tetragonal CrNiPt6 (No. 123) was studied in r2SCAN meta-GGA, where its ρλ along the worst axis equals 6.15 ×10⁻¹⁶ Ω m².

Within r2SCAN meta-GGA, tetragonal Sr5InAl2 (No. 140) is found to have a ρλ along the worst axis of 53.1 ×10⁻¹⁶ Ω m² and a degree of spin polarization of the current of 27 %.

trigonal SrPdRuO6 (No. 149) was studied in r2SCAN meta-GGA, where its ρλ along the worst axis equals 156 ×10⁻¹⁶ Ω m² and its degree of spin polarization of the current equals 100 %.

Within r2SCAN meta-GGA, orthorhombic Y4PtAu3 (No. 25) is found to have a ρλ along the worst axis of 25.2 ×10⁻¹⁶ Ω m².

tetragonal Ba2Ag4Au3In (No. 115) was studied in r2SCAN meta-GGA, where its ρλ along the worst axis equals 21.5 ×10⁻¹⁶ Ω m².

Within r2SCAN meta-GGA, Ta5FeRu6 (Immm) is found to have a ρλ along the worst axis of 41.4 ×10⁻¹⁶ Ω m².

monoclinic Ag2Cr2RhS6 (No. 12) was studied in r2SCAN meta-GGA, where its ρλ along the worst axis equals 399 ×10⁻¹⁶ Ω m² and its degree of spin polarization of the current equals 99 %.

Within r2SCAN meta-GGA, tetragonal LaCu2Zn2 (No. 139) is found to have a ρλ along the worst axis of 11.2 ×10⁻¹⁶ Ω m².

orthorhombic Y2GaAlGe (No. 59) was studied in r2SCAN meta-GGA, where its ρλ along the worst axis equals 34.5 ×10⁻¹⁶ Ω m².

Within r2SCAN meta-GGA, tetragonal Ca3Au2In (No. 123) is found to have a ρλ along the worst axis of 21.7 ×10⁻¹⁶ Ω m².

orthorhombic LaSc2Ge4 (No. 71) was studied in r2SCAN meta-GGA, where its ρλ along the worst axis equals 52.0 ×10⁻¹⁶ Ω m².

Within r2SCAN meta-GGA, hexagonal YMn3B2 (No. 191) is found to have a ρλ along the worst axis of 21.5 ×10⁻¹⁶ Ω m² and a degree of spin polarization of the current of 36 %.

orthorhombic Y2ScPt2In3 (No. 38) was studied in r2SCAN meta-GGA, where its ρλ along the worst axis equals 29.8 ×10⁻¹⁶ Ω m².

Within r2SCAN+rVV10, Ag3Pt3Te8 (R-3m) is found to have a ρλ along the worst axis of 29.8 ×10⁻¹⁶ Ω m².

monoclinic Y3Au4Ga2 (No. 12) was studied in r2SCAN meta-GGA, where its ρλ along the worst axis equals 24.8 ×10⁻¹⁶ Ω m².

Within r2SCAN meta-GGA, orthorhombic VIr2Pd (No. 40) is found to have a ρλ along the worst axis of 19.2 ×10⁻¹⁶ Ω m².

orthorhombic Ba3Al2Ge3 (No. 63) was studied in r2SCAN meta-GGA, where its ρλ along the worst axis equals 172 ×10⁻¹⁶ Ω m².

SrPd4Zn2Al (R-3m) was studied in r2SCAN meta-GGA, where its ρλ along the worst axis equals 26.4 ×10⁻¹⁶ Ω m².

Y2Ni3GaSn4 (P-4m2) was studied in r2SCAN meta-GGA, where its ρλ along the worst axis equals 33.8 ×10⁻¹⁶ Ω m².

Within r2SCAN meta-GGA, tetragonal Pd10Au11Sn3 (No. 99) is found to have a ρλ along the worst axis of 63.8 ×10⁻¹⁶ Ω m².

Hf4SbAs2P (P-6m2) was studied in r2SCAN meta-GGA, where its ρλ along the worst axis equals 64.4 ×10⁻¹⁶ Ω m².

Within r2SCAN meta-GGA, tetragonal Sc2MnIr3Si4 (No. 115) is found to have a ρλ along the worst axis of 40.5 ×10⁻¹⁶ Ω m².

orthorhombic HfZr2RhAu2Al3 (No. 38) was studied in r2SCAN meta-GGA, where its ρλ along the worst axis equals 54.5 ×10⁻¹⁶ Ω m².

Within r2SCAN meta-GGA, orthorhombic ordered Ta0.5Nb0.5PdB (No. 38) is found to have a ρλ along the worst axis of 27.2 ×10⁻¹⁶ Ω m².

monoclinic YMg11Ag (No. 12) was studied in r2SCAN meta-GGA, where its ρλ along the worst axis equals 21.6 ×10⁻¹⁶ Ω m².

Within r2SCAN meta-GGA, hexagonal MgIrZn4 (No. 191) is found to have a ρλ along the worst axis of 21.2 ×10⁻¹⁶ Ω m².

Within r2SCAN meta-GGA, orthorhombic CoUS3 (No. 62) is found to have a ρλ along the worst axis of 158 ×10⁻¹⁶ Ω m² and a degree of spin polarization of the current of 100 %.

orthorhombic Ca2Au3Ga5 (No. 72) was studied in r2SCAN meta-GGA, where its ρλ along the worst axis equals 20.0 ×10⁻¹⁶ Ω m².

tetragonal LaPt3P (No. 99) was studied in r2SCAN meta-GGA, where its ρλ along the worst axis equals 16.3 ×10⁻¹⁶ Ω m².

Ru3Ir (Pmmn) was studied in r2SCAN meta-GGA, where its ρλ along the worst axis equals 6.13 ×10⁻¹⁶ Ω m².

Within r2SCAN meta-GGA, tetragonal ZrNbSn (No. 139) is found to have a ρλ along the worst axis of 20.1 ×10⁻¹⁶ Ω m².

Within r2SCAN meta-GGA, hexagonal Mg2Ni3Si (No. 194) is found to have a ρλ along the worst axis of 24.5 ×10⁻¹⁶ Ω m².